Na1 Nd1 O8 S2 in No. 2, at T = 300 K
functional: r2SCAN
κph ∥ a: 1.7 W/(m·K)
lattice thermal conductivity κl in the b direction: 1.5 W/(m·K)
lattice thermal conductivity along the c axis: 1.4 W/(m·K)

Cr2 O4 Zn1 in No. 227, at T = 600 K
functional: r²SCAN+U
lattice thermal conductivity: 20 W/(m·K)
lattice contribution to thermal conductivity in the isotopically pure limit: 20 W/(m·K)
polycrystalline lattice thermal conductivity (100 nm grain size): 10 W/(m·K)
lattice thermal diffusivity: 5.3 mm²/s
constant-volume heat capacity: 3.67 MJ/(m³ K)
heat-capacity-weighted mean anharmonic linewidth relative to frequency (%): 1.3

Mn3 O8 V2 in No. 64, at T = 600 K
functional: r²SCAN+U
κph ∥ a: 2.2 W/(m·K)
lattice thermal conductivity κl in the b direction: 2.0 W/(m·K)
lattice thermal conductivity along the c axis: 2.5 W/(m·K)

YCu3S3 in R-3, at 300 K
functional: r2SCAN
lattice thermal conductivity: 1.2 W/(m·K)
lattice contribution to thermal conductivity in the isotopically pure limit: 1.3 W/(m·K)
polycrystalline lattice thermal conductivity (100 nm grain size): 1.0 W/(m·K)
lattice thermal diffusivity: 0.57 mm²/s
constant-volume heat capacity: 2.20 MJ/(m³ K)
heat-capacity-weighted mean anharmonic linewidth relative to frequency (%): 5.4

wurtz-stannite Cu2HgSiS4, at T = 300 K
functional: r2SCAN
κph ∥ a: 1.8 W/(m·K)
lattice thermal conductivity κl in the b direction: 1.2 W/(m·K)
lattice thermal conductivity along the c axis: 1.6 W/(m·K)

TeO3 in R-3c, at 600 K
functional: r2SCAN
κph ∥ a: 22 W/(m·K)
lattice thermal conductivity κl in the b direction: 22 W/(m·K)
lattice thermal conductivity along the c axis: 34 W/(m·K)

La1 O12 Y7 in No. 24, at T = 600 K
functional: r2SCAN
κph ∥ a: 4.5 W/(m·K)
lattice thermal conductivity κl in the b direction: 4.2 W/(m·K)
lattice thermal conductivity along the c axis: 4.4 W/(m·K)

4H-SiC, at T = 600 K
functional: r2SCAN
κph ∥ a: 160 W/(m·K)
lattice thermal conductivity κl in the b direction: 160 W/(m·K)
lattice thermal conductivity along the c axis: 120 W/(m·K)

In2AlP3 in I-4m2, at 300 K
functional: r2SCAN
lattice thermal conductivity: 34 W/(m·K)
lattice contribution to thermal conductivity in the isotopically pure limit: 34 W/(m·K)
polycrystalline lattice thermal conductivity (100 nm grain size): 9.8 W/(m·K)
lattice thermal diffusivity: 22 mm²/s
constant-volume heat capacity: 1.53 MJ/(m³ K)
heat-capacity-weighted mean anharmonic linewidth relative to frequency (%): 0.48

Ga4 Ge1 Sb2 Se1 in No. 121, at T = 600 K
functional: r²SCAN+rVV10
κph ∥ a: 4.6 W/(m·K)
lattice thermal conductivity κl in the b direction: 4.6 W/(m·K)
lattice thermal conductivity along the c axis: 4.3 W/(m·K)

As1 Ca4 O1 Sb1 in No. 107, at T = 600 K
functional: r2SCAN
κph ∥ a: 1.9 W/(m·K)
lattice thermal conductivity κl in the b direction: 1.9 W/(m·K)
lattice thermal conductivity along the c axis: 1.4 W/(m·K)

In6Se7 in P21/m, at 300 K
functional: r²SCAN+rVV10
lattice thermal conductivity: 0.57 W/(m·K)
lattice contribution to thermal conductivity in the isotopically pure limit: 0.57 W/(m·K)
polycrystalline lattice thermal conductivity (100 nm grain size): 0.53 W/(m·K)
lattice thermal diffusivity: 0.36 mm²/s
constant-volume heat capacity: 1.56 MJ/(m³ K)
heat-capacity-weighted mean anharmonic linewidth relative to frequency (%): 5.6

Fe4 O11 Sr4 in No. 65, at T = 300 K
functional: r²SCAN+U
lattice thermal conductivity: 3.5 W/(m·K)
lattice contribution to thermal conductivity in the isotopically pure limit: 3.5 W/(m·K)
polycrystalline lattice thermal conductivity (100 nm grain size): 2.8 W/(m·K)
lattice thermal diffusivity: 1.3 mm²/s
constant-volume heat capacity: 2.78 MJ/(m³ K)
heat-capacity-weighted mean anharmonic linewidth relative to frequency (%): 3.0

CuPt3O8 in R-3m, at 600 K
functional: r²SCAN+rVV10
remark: metallic, and in good metals electrons carry most of the heat; the lattice part leaves out scattering by electrons, so may be too high
lattice thermal conductivity: 18 W/(m·K)
lattice contribution to thermal conductivity in the isotopically pure limit: 18 W/(m·K)
polycrystalline lattice thermal conductivity (100 nm grain size): 12 W/(m·K)
lattice thermal diffusivity: 5.5 mm²/s
constant-volume heat capacity: 3.29 MJ/(m³ K)
heat-capacity-weighted mean anharmonic linewidth relative to frequency (%): 1.4

MgCoCr4O8 in I-4m2, at 600 K
functional: r²SCAN+U
κph ∥ a: 20 W/(m·K)
lattice thermal conductivity κl in the b direction: 20 W/(m·K)
lattice thermal conductivity along the c axis: 19 W/(m·K)

Be1 P4 Si2 Zn1 in No. 82, at T = 300 K
functional: r2SCAN
lattice thermal conductivity: 39 W/(m·K)
lattice contribution to thermal conductivity in the isotopically pure limit: 42 W/(m·K)
polycrystalline lattice thermal conductivity (100 nm grain size): 11 W/(m·K)
lattice thermal diffusivity: 21 mm²/s
constant-volume heat capacity: 1.85 MJ/(m³ K)
heat-capacity-weighted mean anharmonic linewidth relative to frequency (%): 0.37

Al2 C1 O1 in No. 115, at T = 300 K
functional: r2SCAN
lattice thermal conductivity: 51 W/(m·K)
lattice contribution to thermal conductivity in the isotopically pure limit: 51 W/(m·K)
polycrystalline lattice thermal conductivity (100 nm grain size): 32 W/(m·K)
lattice thermal diffusivity: 20 mm²/s
constant-volume heat capacity: 2.47 MJ/(m³ K)
heat-capacity-weighted mean anharmonic linewidth relative to frequency (%): 0.68

Na2 O2 in No. 189, at T = 300 K
functional: r2SCAN
κph ∥ a: 4.8 W/(m·K)
lattice thermal conductivity κl in the b direction: 4.8 W/(m·K)
lattice thermal conductivity along the c axis: 4.7 W/(m·K)

O1 Zn1 in No. 186, at T = 300 K
functional: r2SCAN
κph ∥ a: 34 W/(m·K)
lattice thermal conductivity κl in the b direction: 34 W/(m·K)
lattice thermal conductivity along the c axis: 28 W/(m·K)
experiment: O1 Zn1 (wurtzite, P63mc): thermal conductivity 60 W/(m K) (in the basal plane), thermal conductivity 69 W/(m K) (along c)

Ca3PtO6 in R-3, at 600 K
functional: r2SCAN
remark: metallic, and in good metals electrons carry most of the heat; the lattice part leaves out scattering by electrons, so may be too high
lattice thermal conductivity: 3.3 W/(m·K)
lattice contribution to thermal conductivity in the isotopically pure limit: 3.3 W/(m·K)
polycrystalline lattice thermal conductivity (100 nm grain size): 2.5 W/(m·K)
lattice thermal diffusivity: 1.2 mm²/s
constant-volume heat capacity: 2.81 MJ/(m³ K)
heat-capacity-weighted mean anharmonic linewidth relative to frequency (%): 3.9

Fe1 Pt1 Sn2 Ta2 in No. 122, at T = 300 K
functional: r2SCAN
lattice thermal conductivity: 10 W/(m·K)
lattice contribution to thermal conductivity in the isotopically pure limit: 10 W/(m·K)
polycrystalline lattice thermal conductivity (100 nm grain size): 5.6 W/(m·K)
lattice thermal diffusivity: 5.0 mm²/s
constant-volume heat capacity: 2.08 MJ/(m³ K)
heat-capacity-weighted mean anharmonic linewidth relative to frequency (%): 0.53

P6 Si2 Sr5 in No. 55, at T = 600 K
functional: r²SCAN+rVV10
lattice thermal conductivity: 1.7 W/(m·K)
lattice contribution to thermal conductivity in the isotopically pure limit: 1.7 W/(m·K)
polycrystalline lattice thermal conductivity (100 nm grain size): 1.4 W/(m·K)
lattice thermal diffusivity: 1.0 mm²/s
constant-volume heat capacity: 1.64 MJ/(m³ K)
heat-capacity-weighted mean anharmonic linewidth relative to frequency (%): 3.3

Fe1 Mn1 O12 P3 Ti1 in No. 161, at T = 300 K
functional: r²SCAN+U
κph ∥ a: 2.8 W/(m·K)
lattice thermal conductivity κl in the b direction: 2.8 W/(m·K)
lattice thermal conductivity along the c axis: 2.5 W/(m·K)

Er2SiO4S in Cmce, at 300 K
functional: r2SCAN
lattice thermal conductivity: 3.4 W/(m·K)
lattice contribution to thermal conductivity in the isotopically pure limit: 3.4 W/(m·K)
polycrystalline lattice thermal conductivity (100 nm grain size): 2.4 W/(m·K)
lattice thermal diffusivity: 1.5 mm²/s
constant-volume heat capacity: 2.24 MJ/(m³ K)
heat-capacity-weighted mean anharmonic linewidth relative to frequency (%): 2.3

YBi2FeO6 in R3, at 300 K
functional: r²SCAN+U
lattice thermal conductivity: 1.8 W/(m·K)
lattice contribution to thermal conductivity in the isotopically pure limit: 1.8 W/(m·K)
polycrystalline lattice thermal conductivity (100 nm grain size): 1.6 W/(m·K)
lattice thermal diffusivity: 0.74 mm²/s
constant-volume heat capacity: 2.44 MJ/(m³ K)
heat-capacity-weighted mean anharmonic linewidth relative to frequency (%): 6.4

O6 Pt1 Te1 Zn1 in No. 102, at T = 600 K
functional: r2SCAN
κph ∥ a: 7.3 W/(m·K)
lattice thermal conductivity κl in the b direction: 7.3 W/(m·K)
lattice thermal conductivity along the c axis: 8.8 W/(m·K)

Ga1 P1 S2 Se2 in No. 1, at T = 600 K
functional: r²SCAN+rVV10
lattice thermal conductivity: 2.5 W/(m·K)
lattice contribution to thermal conductivity in the isotopically pure limit: 2.5 W/(m·K)
polycrystalline lattice thermal conductivity (100 nm grain size): 1.8 W/(m·K)
lattice thermal diffusivity: 1.5 mm²/s
constant-volume heat capacity: 1.67 MJ/(m³ K)
heat-capacity-weighted mean anharmonic linewidth relative to frequency (%): 2.5

Ba3 P4 in No. 43, at T = 300 K
functional: r²SCAN+rVV10
lattice thermal conductivity: 1.5 W/(m·K)
lattice contribution to thermal conductivity in the isotopically pure limit: 1.5 W/(m·K)
polycrystalline lattice thermal conductivity (100 nm grain size): 0.99 W/(m·K)
lattice thermal diffusivity: 1.2 mm²/s
constant-volume heat capacity: 1.30 MJ/(m³ K)
heat-capacity-weighted mean anharmonic linewidth relative to frequency (%): 2.8

As2 Ba4 S1 in No. 122, at T = 600 K
functional: r²SCAN+rVV10
κph ∥ a: 0.61 W/(m·K)
lattice thermal conductivity κl in the b direction: 0.61 W/(m·K)
lattice thermal conductivity along the c axis: 0.63 W/(m·K)

Ba2Ca2BiPO in I4mm, at 300 K
functional: r²SCAN+rVV10
κph ∥ a: 3.4 W/(m·K)
lattice thermal conductivity κl in the b direction: 3.4 W/(m·K)
lattice thermal conductivity along the c axis: 1.5 W/(m·K)

tusionite (MnSn(BO3)2), at T = 600 K
functional: r²SCAN+U
κph ∥ a: 6.1 W/(m·K)
lattice thermal conductivity κl in the b direction: 6.1 W/(m·K)
lattice thermal conductivity along the c axis: 3.9 W/(m·K)

Ba4 Se6 Zr1 in No. 167, at T = 600 K
functional: r²SCAN+rVV10
κph ∥ a: 0.64 W/(m·K)
lattice thermal conductivity κl in the b direction: 0.64 W/(m·K)
lattice thermal conductivity along the c axis: 0.84 W/(m·K)